First-principles data

[PET-OMat-S (machine-learned potential)] CdGe4Se5 in I4/mmm: formation energy = -0.26 eV/atom
[DFT (LDA)] HfSSe5Ti2 in P3m1 (remark: doubtful: it includes the strain energy of another functional's geometry): formation energy = -1.30 eV/atom
[PET-OMat-S (machine-learned potential)] Co2Ni2In2BiSb in Pm: formation energy = 0.02 eV/atom
[DFT-PBEsol] Co2P2Zr in I4/mmm: formation energy = -1.05 eV/atom
[DFT-PBEsol] ClHMnO in Cmc2_1: formation energy = -1.16 eV/atom
[DFT-HSE06] Mg5Sr in P6/mmm: formation energy = -0.05 eV/atom
[DFT-r2SCAN] NNbO5 in P4/nmm: formation energy = -1.22 eV/atom
[PET-OMat-S (machine-learned potential)] TiW2CrN4 in P3m1, P3m1 order with 4% unlike pairs: formation energy = -0.66 eV/atom